Computed values

With MACE-MPA-0+D3(BJ) (machine-learned potential), we obtain for a neutral vacant indium site (Va_In) in Ga2InN3 (space group #186) (36-atom cell, from the pure elements) a ΔE_f of 5.3 eV. With PET-OMat-S (machine-learned potential), we obtain for a neutral vacant molybdenum site (Va_Mo) in Mo4NbY (space group #216) (24-atom cell, from the pure elements) a ΔE_f of 2.6 eV. With optB88-vdW, we obtain for a neutral vacant zirconium site (Va_Zr) in ZrSiO (space group #129) (24-atom cell, from the pure elements) (remark: doubtful: it includes the strain energy of another functional's geometry) a ΔE_f of 3.1 eV. Calculations on a neutral Ru vacancy in Ru (space group Fm-3m) (27-atom cell, from the pure elements) with LDA yield a ΔE_f of 2.8 eV. Calculations on a neutral vacant oxygen site (Va_O) (3-fold site) in PbGeO4 (space group #65) (24-atom cell, from the pure elements) with LDA yield a ΔE_f of 2.6 eV. With PET-OMat-S+D3(BJ) (machine-learned potential), we obtain for a neutral P vacancy in In4AsP3 (space group P-43m) (32-atom cell, from the pure elements) a ΔE_f of 2.1 eV. Calculations on a neutral vacant nitrogen site (Va_N) (site 1 of 8) in ordered In0.375Al0.625N (space group #156) (48-atom cell, from the pure elements) with MACE-MPA-0 (machine-learned potential) yield a ΔE_f of 3.6 eV. Calculations on a neutral interstitial carbon atom (C_i) in MnLiAs (space group #129) (24-atom cell, from the pure elements) with PBEsol yield a ΔE_f of 1.8 eV. Calculations on neutral indium on the aluminum site (In_Al) (site 1 of 2) in Al2GaInO6 (space group #8) (30-atom cell, from the pure elements) with PBEsol yield a ΔE_f of 4.4 eV. With MACE-MPA-0 (machine-learned potential), we obtain for a neutral vacant oxygen site (Va_O) (next to 3 Al and 1 Mg) in Al4CuMgO8 (space group #216) (28-atom cell, from the pure elements) a ΔE_f of 6.1 eV. With WC, we obtain for a neutral Te vacancy (next to 3 Ge and 3 Sc) in a sheet of GeBiScTe4 (28-atom cell, from the pure elements) (remark: doubtful: it includes the strain energy of another functional's geometry) a ΔE_f of 2.6 eV. With PET-MAD-S 1.6 (machine-learned potential), we obtain for the neutral yttrium self-interstitial (Y_i) in ordered Y5Ge1.5Si1.5 (space group #189) (32-atom cell, from the pure elements) a ΔE_f of 3.3 eV. Calculations on a neutral W vacancy in NbWS4 (space group R3m) (24-atom cell, from the pure elements) with SevenNet-0 (machine-learned potential) (remark: doubtful: it includes the strain energy of another functional's geometry) yield a ΔE_f of 4.4 eV. With PET-OMat-S (machine-learned potential), we obtain for a neutral vacant cesium site (Va_Cs) in AlAgCs2Cl6 (space group #225) (40-atom cell, from the pure elements) a ΔE_f of 4.4 eV. Calculations on neutral silicon on the germanium site (Si_Ge) in ordered Ge1.5Si1.5N4 (space group #174) (28-atom cell, from the pure elements) with PBEsol yield a ΔE_f of -2.5 eV. With PBEsol, we obtain for a neutral vacant antimony site (Va_Sb) (site 4 of 4) in Al3AsSb2 (space group #156) (36-atom cell, from the pure elements) (remark: doubtful) a ΔE_f of 3.1 eV. Calculations on a neutral vacant oxygen site (Va_O) (site 2 of 3) in In2O3 (space group #160) (35-atom cell, O-rich) with SCAN (remark: doubtful: it includes the strain energy of another functional's geometry) yield a ΔE_f of 3.6 eV. Calculations on the neutral carbon self-interstitial (C_i) in TaSiC2 (space group #186) (32-atom cell, from the pure elements) with PBEsol (remark: doubtful: it includes the strain energy of another functional's geometry) yield a ΔE_f of 1.7 eV. With PBEsol, we obtain for neutral germanium on the silicon site (Ge_Si) (next to 2 C) in Si4C3Ge (space group #25) (32-atom cell, from the pure elements) a ΔE_f of 0.5 eV. With PBEsol, we obtain for a neutral vacant tellurium site (Va_Te) in wurtzite MgTe (36-atom cell, Te-rich) a ΔE_f of 3.4 eV. With PW91, we obtain for a neutral vacant sodium site (Va_Na) in villiaumite (NaF) (32-atom cell, F-rich) a ΔE_f of 0.3 eV. Calculations on a neutral vacant silicon site (Va_Si) (next to 1 Co and 3 Ni) in Ni3CoSi8 (space group #47) (24-atom cell, from the pure elements) with MACE-MPA-0 (machine-learned potential) yield a ΔE_f of 1.1 eV. Calculations on a neutral vacant nitrogen site (Va_N) in CoC2N2S2 (space group #12) (28-atom cell, from the pure elements) with rev-vdW-DF2 (remark: doubtful) yield a ΔE_f of 1.7 eV. With PBE, we obtain for a neutral vacant oxygen site (Va_O) in IrO2 (space group #136) (24-atom cell, Ir-rich) a ΔE_f of 2.1 eV.